Simulation summary

Within PBEsol, Ba2CaFeO6 (Fm-3m) is found to have a lowest zone-center optical phonon frequency (negative if imaginary) of 106.3 1/cm.

Within PBEsol, MnRuNiGa (F-43m) is found to have a lowest zone-center optical phonon frequency (negative if imaginary) of 196.9 1/cm.

Hf2CoSn (P21/m) was studied in PBEsol, where its lowest zone-center optical phonon frequency (negative if imaginary) equals 60.79 1/cm.

Within rVV10, BiTeSe4 (P2/m) is found to have a lowest zone-center optical phonon frequency (negative if imaginary) of 42.07 1/cm.

Within r²SCAN, Co5GaAl4 (P4/mmm) is found to have a lowest zone-center optical phonon frequency (negative if imaginary) of 104.7 1/cm.

Within rVV10, TaS5 (P2_1/m) is found to have a lowest zone-center optical phonon frequency (negative if imaginary) of 50.79 1/cm.

In4AlP5 (I-4m2) was studied in PBEsol, where its lowest zone-center optical phonon frequency (negative if imaginary) equals 56.01 1/cm.

Within MACE-MPA-0 (machine-learned potential), MnFe2Ni (P3m1) is found to have a lowest zone-center optical phonon frequency (negative if imaginary) of 79.98 1/cm.

CdSn3Se4 (P4/mmm) was studied in PET-MAD-S 1.6 (machine-learned potential), where its lowest zone-center optical phonon frequency (negative if imaginary) equals -30.25 1/cm.

SnGeSSe3 (P21/m) was studied in rVV10 (remark: doubtful: it relaxed to a cell whose proportions differ from the given one's by over 8%), where its lowest zone-center optical phonon frequency (negative if imaginary) equals 36.62 1/cm.

Within PET-OMat-S (machine-learned potential), LaCo2Ga5 (Immm) is found to have a lowest zone-center optical phonon frequency (negative if imaginary) of 57.54 1/cm.

Within EAM (force field), FePtCu2 (P4mm) is found to have a lowest zone-center optical phonon frequency (negative if imaginary) of 99.96 1/cm.

FeCoNi (Pnma) was studied in MEAM (force field), where its lowest zone-center optical phonon frequency (negative if imaginary) equals 116.6 1/cm.

Within PBEsol, WSb2S (C2/m) is found to have a lowest zone-center optical phonon frequency (negative if imaginary) of 34.60 1/cm.

Within PBEsol, Sc3PtGa5 (P-62m) is found to have a lowest zone-center optical phonon frequency (negative if imaginary) of 96.69 1/cm.

Within MACE-MPA-0 (machine-learned potential), Th2NBiO (I-4m2) is found to have a lowest zone-center optical phonon frequency (negative if imaginary) of 70.69 1/cm.

Within SevenNet-0 (machine-learned potential), Pd3Sn4 (R-3m) is found to have a lowest zone-center optical phonon frequency (negative if imaginary) of 37.56 1/cm.

Within PBEsol, IrCoPtAl (P4mm) is found to have a lowest zone-center optical phonon frequency (negative if imaginary) of 82.52 1/cm.

Pt2Cu13 (P-1) was studied in PBEsol, where its lowest zone-center optical phonon frequency (negative if imaginary) equals 94.00 1/cm.

Within PBEsol, ScZr7 (Immm) is found to have a lowest zone-center optical phonon frequency (negative if imaginary) of 70.66 1/cm.

CaRuGa2 (Pnma) was studied in MACE-MPA-0 (machine-learned potential), where its lowest zone-center optical phonon frequency (negative if imaginary) equals 54.49 1/cm.

CoPdNi2 (P-6m2) was studied in EAM (force field), where its lowest zone-center optical phonon frequency (negative if imaginary) equals 69.10 1/cm.

Ag2Au2AsF (Fdd2) was studied in PBEsol, where its lowest zone-center optical phonon frequency (negative if imaginary) equals 20.91 1/cm.

Within PBEsol, TiVGe (I4/mmm) is found to have a lowest zone-center optical phonon frequency (negative if imaginary) of 132.5 1/cm.

Nb4RhPt3 (P4/mmm) was studied in PET-OMAD-S (machine-learned potential), where its lowest zone-center optical phonon frequency (negative if imaginary) equals 57.19 1/cm.

Ta4Nb2C5 (C2/m) was studied in PBEsol, where its lowest zone-center optical phonon frequency (negative if imaginary) equals 138.4 1/cm.

Within PET-OMat-S (machine-learned potential), Hf5NbFe4 (P4/mmm) is found to have a lowest zone-center optical phonon frequency (negative if imaginary) of 43.42 1/cm.

Y3PTe2 (P-3m1) was studied in PBEsol, where its lowest zone-center optical phonon frequency (negative if imaginary) equals 88.02 1/cm.

TaMnPt2 (I4/mmm) was studied in PET-OMat-S (machine-learned potential), where its lowest zone-center optical phonon frequency (negative if imaginary) equals 102.1 1/cm.

In3Ga2P4Sb (Cm) was studied in PBEsol, where its lowest zone-center optical phonon frequency (negative if imaginary) equals 51.13 1/cm.

LaIrRhAs2 (P4/nmm) was studied in PBEsol, where its lowest zone-center optical phonon frequency (negative if imaginary) equals 70.23 1/cm.

Within PET-OMAD-S (machine-learned potential), PtPdSi (Amm2) is found to have a lowest zone-center optical phonon frequency (negative if imaginary) of 44.37 1/cm.